harmonic transition-state theory on RPBE//rev-vdW-DF2 predicts that the reaction Zr(CH3C(CH2)CH3)CpCl2* → ZrCpCl2* + CH3C(CH2)CH3* on Al-terminated D023-ZrAl3(110) (remark: a bond is so stretched that an adsorbate may be little more than its pieces) has a log10 of the forward rate constant in s⁻¹ (200 °C) of 11.5, a log10 of the forward rate constant in s⁻¹ (300 °C) of 11.7 and a log10 of the forward rate constant in s⁻¹ (400 °C) of 11.9. harmonic transition-state theory on RPBE//rev-vdW-DF2 gives the reaction HfH(cyclo[CCHCHCHCH])Cp(NH)* → HfH(cyclo[CCHCHCHCH])(NH)* + (Cp)* on Hf/N-terminated HfN(100) (remark: the saddle has no imaginary mode on a rigid slab; the barrier may be too low, as DFT didn't follow the whole path) a log10 of the forward rate constant in s⁻¹ (200 °C) of 0.2, a log10 of the forward rate constant in s⁻¹ (300 °C) of 2.3, a log10 of the forward rate constant in s⁻¹ (400 °C) of 3.7 and a log10 of the backward rate constant in s⁻¹ (300 °C, per site at unit coverages) of 3.9. harmonic transition-state theory on RPBE//rev-vdW-DF2 predicts that CH2NH* dissociating to CH2N* + H* on Al/Cu-terminated θ-CuAl2(101) has a log10 of the forward rate constant in s⁻¹ (200 °C) of -0.8, a log10 of the forward rate constant in s⁻¹ (300 °C) of 1.7, a log10 of the forward rate constant in s⁻¹ (400 °C) of 3.4, a log10 of the backward rate constant in s⁻¹ (300 °C, per site at unit coverages) of 3.6 and a log10 of the reaction probability per collision from the gas (300 °C) of -8.3. harmonic transition-state theory on optB88-vdW//rev-vdW-DF2 gives the reaction Ru(EtCp)(dmpd)* → Ru(dmpd)* + (EtCp)* on Ru(0001) precovered with 7.5 NH per nm² (1.59 nm² cell, dmpd: 2,4-dimethylpentadienyl) (remark: the same calculation in rev-vdW-DF2 missed its lab check on clean surfaces' barriers; the layer has a lower arrangement that the search missed; DFT didn't follow the whole path; may be too fast, as any rise to the separated fragments isn't counted) a log10 of the forward rate constant in s⁻¹ (200 °C) of -1.9, a log10 of the forward rate constant in s⁻¹ (300 °C) of 0.9, a log10 of the forward rate constant in s⁻¹ (400 °C) of 2.9 and a log10 of the reaction probability per collision from the gas (300 °C, if the layer doesn't block it) of -7.8. harmonic transition-state theory on RPBE//rev-vdW-DF2 predicts that RhCl(PF3)2(a) → Rh(PF3)2(a) + Cl(a) on the Rh(211) surface with a preadsorbed oxygen density of 7.9 atoms/nm² (1.78 nm² cell) (remark: the surface itself rearranges; the layer rearranges into a higher form than its reference, and a lower one may exist; it may split as it lands; the barrier may be far too high, as the path may not begin at the reactant's lowest pose; the saddle has no imaginary mode on a rigid slab; may be too fast, as any rise to the separated fragments isn't counted) has a log10 of the forward rate constant in s⁻¹ (200 °C) of 4.8, a log10 of the forward rate constant in s⁻¹ (300 °C) of 6.2 and a log10 of the forward rate constant in s⁻¹ (400 °C) of 7.2. harmonic transition-state theory on optB88-vdW//rev-vdW-DF2 gives MoBr4* + H* → MoBr3* + HBr* on the Si-terminated (10-11) surface of hexagonal MoSi2 (remark: the same calculation in rev-vdW-DF2 missed its lab check on barriers; the surface itself rearranges; only an estimate, as no saddle converged; further bonds break past the saddle) a log10 of the forward rate constant in s⁻¹ (200 °C, per site at unit coverages) of -2.8, a log10 of the forward rate constant in s⁻¹ (300 °C, per site at unit coverages) of 0.2, a log10 of the forward rate constant in s⁻¹ (400 °C, per site at unit coverages) of 2.4 and a log10 of the backward rate constant in s⁻¹ (300 °C, per site at unit coverages) of 7.2. harmonic transition-state theory on rev-vdW-DF2 gives the reaction Si3H8* → SiH3SiH2SiH2* + H* on Co/Si-terminated CoSi(100) precovered with 4.3 PF3 per nm² (1.17 nm² cell) (remark: this method missed its lab check on clean surfaces' barriers) a log10 of the forward rate constant in s⁻¹ (200 °C) of 12.0, a log10 of the forward rate constant in s⁻¹ (300 °C) of 12.2, a log10 of the forward rate constant in s⁻¹ (400 °C) of 12.3 and a log10 of the reaction probability per collision from the gas (300 °C, if the layer doesn't block it) of 0.0. harmonic transition-state theory on r2SCAN+rVV10//rev-vdW-DF2 gives the reaction CH* → C* + H* on Sc/Si-terminated ScSi(010) (axes c < a < b) (remark: the same calculation in rev-vdW-DF2 missed its lab check on barriers) a log10 of the forward rate constant in s⁻¹ (200 °C) of -0.1, a log10 of the forward rate constant in s⁻¹ (300 °C) of 2.2, a log10 of the forward rate constant in s⁻¹ (400 °C) of 3.8 and a log10 of the backward rate constant in s⁻¹ (300 °C, per site at unit coverages) of 7.0. harmonic transition-state theory on optB88-vdW//rev-vdW-DF2 predicts that bond scission in Mo(NH3)Br* to give MoBr* and NH3* on a β-Mo2N(001) slab terminated by Mo and N atoms (remark: the same calculation in rev-vdW-DF2 missed its lab check on barriers) has a log10 of the forward rate constant in s⁻¹ (200 °C) of 6.5, a log10 of the forward rate constant in s⁻¹ (300 °C) of 7.6 and a log10 of the forward rate constant in s⁻¹ (400 °C) of 8.3. harmonic transition-state theory on RPBE//rev-vdW-DF2 gives SiCl4* scission to SiCl3* + Cl* on Si-terminated PtSi (011) (axis convention b < a < c) precovered by 17.7 Pt nm⁻² (1.58 nm² cell) (remark: the saddle is mainly another motion than the bond's breaking; may be too fast, as any rise to the separated fragments isn't counted; the reactant is unbound in this method, so this means little) a log10 of the forward rate constant in s⁻¹ (200 °C) of 8.5, a log10 of the forward rate constant in s⁻¹ (300 °C) of 9.1 and a log10 of the forward rate constant in s⁻¹ (400 °C) of 9.6. harmonic transition-state theory on rev-vdW-DF2 gives the reaction RhCl3* → RhCl2* + Cl* on Si-terminated MnP-type RhSi(011) (axes b < a < c) precovered with 7.6 CH3 per nm² (1.58 nm² cell) (remark: this method missed its lab check on clean surfaces' barriers; the layer rearranges into a higher form than its reference, and a lower one may exist; the search may have missed a lower arrangement of the layer; may be too fast, as any rise to the separated fragments isn't counted) a log10 of the forward rate constant in s⁻¹ (200 °C) of 8.9, a log10 of the forward rate constant in s⁻¹ (300 °C) of 9.5, a log10 of the forward rate constant in s⁻¹ (400 °C) of 9.9 and a log10 of the reaction probability per collision from the gas (300 °C, if the layer doesn't block it) of 0.0. harmonic transition-state theory on r2SCAN+rVV10//rev-vdW-DF2 gives SiHBr3(ads) → SiHBr2(ads) + Br(ads) on Si-terminated Mo5Si3(110) (remark: the same calculation in rev-vdW-DF2 missed its lab check on barriers) a log10 of the forward rate constant in s⁻¹ (200 °C) of 7.8, a log10 of the forward rate constant in s⁻¹ (300 °C) of 8.7, a log10 of the forward rate constant in s⁻¹ (400 °C) of 9.2, a log10 of the backward rate constant in s⁻¹ (300 °C, per site at unit coverages) of -10.9 and a log10 of the reaction probability per collision from the gas (300 °C) of -3.5. harmonic transition-state theory on rev-vdW-DF2 predicts that loss of the Cp ligand from surface-bound AlH2Cp, with AlH2 and Cp both left adsorbed, on Al/Ir-terminated IrAl(110) (remark: this method missed its lab check on barriers; a bond is so stretched that an adsorbate may be little more than its pieces; an adsorbate's ring lies on the surface, and has nearly left its metal; the barrier may be far too high, as the path may not begin at the reactant's lowest pose) has a log10 of the forward rate constant in s⁻¹ (200 °C) of -4.5, a log10 of the forward rate constant in s⁻¹ (300 °C) of -1.5 and a log10 of the forward rate constant in s⁻¹ (400 °C) of 0.6. harmonic transition-state theory on r2SCAN+rVV10//rev-vdW-DF2 predicts that Si2Cl6* → SiCl2SiCl3* + Cl* over Si-terminated NbSi2(10-12) in the presence of 3.9 CH3O per nm² (1.53 nm² cell) (remark: the same calculation in rev-vdW-DF2 missed its lab check on clean surfaces' barriers; the surface itself rearranges; the layer rearranges into a higher form than its reference, and a lower one may exist; an adsorbed state may be short-lived; may be too fast, as any rise to the separated fragments isn't counted) has a log10 of the forward rate constant in s⁻¹ (200 °C) of 5.7, a log10 of the forward rate constant in s⁻¹ (300 °C) of 6.9 and a log10 of the forward rate constant in s⁻¹ (400 °C) of 7.8. harmonic transition-state theory on RPBE//rev-vdW-DF2 predicts that (CH3)3CNH2(ads) → CH3C(CH2)(CH3)NH2(ads) + H(ads) on Mo(110) at a N(CH3)2 precoverage of 3.6 nm⁻² (1.12 nm² cell) (remark: the layer rearranges into a higher form than its reference, and a lower one may exist; may be too fast, as any rise to the separated fragments isn't counted; the reactant is unbound in this method, so this means little) has a log10 of the forward rate constant in s⁻¹ (200 °C) of 2.2, a log10 of the forward rate constant in s⁻¹ (300 °C) of 4.0 and a log10 of the forward rate constant in s⁻¹ (400 °C) of 5.2. harmonic transition-state theory on rev-vdW-DF2 gives the conversion of adsorbed N2H4 to adsorbed NH2NH plus adsorbed hydrogen on Ir(211) covered beforehand by 1.6 hfac per nm² (1.82 nm² cell, hfac: hexafluoroacetylacetonate) (remark: this method missed its lab check on clean surfaces' barriers) a log10 of the forward rate constant in s⁻¹ (200 °C) of 4.0, a log10 of the forward rate constant in s⁻¹ (300 °C) of 5.6, a log10 of the forward rate constant in s⁻¹ (400 °C) of 6.7 and a log10 of the backward rate constant in s⁻¹ (300 °C, per site at unit coverages) of 4.4. harmonic transition-state theory on RPBE//rev-vdW-DF2 gives the reaction AlH3(N(CH3)3)* → AlH2(N(CH3)3)* + H* on Al/Ni-terminated NiAl(110) precovered with 1.2 iPr-dad per nm² (1.64 nm² cell, iPr-dad: 1,4-diisopropyl-1,4-diazabutadiene) (remark: may be too fast, as any rise to the separated fragments isn't counted) a log10 of the forward rate constant in s⁻¹ (200 °C) of 12.4, a log10 of the forward rate constant in s⁻¹ (300 °C) of 12.6, a log10 of the forward rate constant in s⁻¹ (400 °C) of 12.7 and a log10 of the reaction probability per collision from the gas (300 °C, if the layer doesn't block it) of -4.7. harmonic transition-state theory on r2SCAN+rVV10//rev-vdW-DF2 gives the reaction Al(dmap)* → Al* + dmap* on Al/Cu-terminated η2-CuAl(001) (axes b < c < a) (dmap: 1-dimethylamino-2-propoxide) (remark: the same calculation in rev-vdW-DF2 missed its lab check on barriers; DFT didn't follow the whole path) a log10 of the forward rate constant in s⁻¹ (200 °C) of -4.1, a log10 of the forward rate constant in s⁻¹ (300 °C) of -1.1, a log10 of the forward rate constant in s⁻¹ (400 °C) of 1.0 and a log10 of the backward rate constant in s⁻¹ (300 °C, per site at unit coverages) of 3.6. harmonic transition-state theory on r2SCAN+rVV10//rev-vdW-DF2 gives SiHCl3* dissociation into SiCl3* and H* on Si-terminated TaSi2(10-12) with 7.9 preadsorbed Br atoms per nm² (1.53 nm² cell) (remark: the same calculation in rev-vdW-DF2 missed its lab check on clean surfaces' barriers; the surface itself rearranges; the layer has a lower arrangement that the search missed; the barrier may be too high, as the path starts above the reactants' lowest state; the layer rearranges into a higher form than its reference, and a lower one may exist; may include a further rebuilding of the surface; may be too fast, as any rise to the separated fragments isn't counted) a log10 of the forward rate constant in s⁻¹ (200 °C) of -13.9, a log10 of the forward rate constant in s⁻¹ (300 °C) of -9.3 and a log10 of the forward rate constant in s⁻¹ (400 °C) of -6.0. harmonic transition-state theory on RPBE//rev-vdW-DF2 predicts that the reaction cyclo[CH2CH2CH2CH2CHCH]* → cyclo[CH2CH2CH2CHCHCH]* + H* on Pt(111) has a log10 of the forward rate constant in s⁻¹ (200 °C) of 4.0, a log10 of the forward rate constant in s⁻¹ (300 °C) of 5.5, a log10 of the forward rate constant in s⁻¹ (400 °C) of 6.5, a log10 of the backward rate constant in s⁻¹ (300 °C, per site at unit coverages) of 5.4 and a log10 of the reaction probability per collision from the gas (300 °C) of -10.2. harmonic transition-state theory on rev-vdW-DF2 gives the surface reaction HfF* + H* → Hf* + HF* at the Si-terminated HfSi(210) facet (axis convention b < c < a) (remark: this method missed its lab check on barriers; a lower minimum lies just before the saddle) a log10 of the forward rate constant in s⁻¹ (200 °C, per site at unit coverages) of -15.3, a log10 of the forward rate constant in s⁻¹ (300 °C, per site at unit coverages) of -10.4 and a log10 of the forward rate constant in s⁻¹ (400 °C, per site at unit coverages) of -6.9. harmonic transition-state theory on optB88-vdW//rev-vdW-DF2 predicts that SiH3CH3(ads) → CH3(ads) + SiH3(ads) on the Si-terminated (110) surface of Mo3Si at a CO precoverage of 3.0 nm⁻² (1.35 nm² cell) (remark: the same calculation in rev-vdW-DF2 missed its lab check on clean surfaces' barriers) has a log10 of the forward rate constant in s⁻¹ (200 °C) of 2.7, a log10 of the forward rate constant in s⁻¹ (300 °C) of 4.4, a log10 of the forward rate constant in s⁻¹ (400 °C) of 5.6, a log10 of the backward rate constant in s⁻¹ (300 °C, per site at unit coverages) of 5.2 and a log10 of the reaction probability per collision from the gas (300 °C, if the layer doesn't block it) of -1.6. harmonic transition-state theory on r2SCAN+rVV10//rev-vdW-DF2 gives the reaction Ni(CH3C(O)CHC(CH2)O)(acac)* → Ni(acac)* + CH3C(O)CHC(CH2)O* on Ni/Si-terminated NiSi(010) (axes b < a < c) (acac: acetylacetonate) (remark: the same calculation in rev-vdW-DF2 missed its lab check on barriers; the surface itself rearranges; a lower path, on which other bonds change too, may exist) a log10 of the forward rate constant in s⁻¹ (200 °C) of 9.6, a log10 of the forward rate constant in s⁻¹ (300 °C) of 10.1, a log10 of the forward rate constant in s⁻¹ (400 °C) of 10.5 and a log10 of the backward rate constant in s⁻¹ (300 °C, per site at unit coverages) of 3.2. harmonic transition-state theory on RPBE//rev-vdW-DF2 predicts that the reaction SiH3N(CH3)2* → N(CH3)2* + SiH3* on Ru/Si-terminated CsCl-type RuSi(110) precovered with 12.3 O per nm² (0.97 nm² cell) (remark: the surface itself rearranges; the layer rearranges into a lower form than its reference; an adsorbed state may be short-lived; it may split as it lands; counts from the reactant's rearranged layer; the top may be too high, as its layer is in a higher form than the reactant's; the search may have missed a lower arrangement of the layer; may include a further rebuilding of the surface; may be too fast, as any rise to the separated fragments isn't counted; the reactant is unbound in this method, so this means little) has a log10 of the forward rate constant in s⁻¹ (200 °C) of -19.1, a log10 of the forward rate constant in s⁻¹ (300 °C) of -14.1 and a log10 of the forward rate constant in s⁻¹ (400 °C) of -10.6.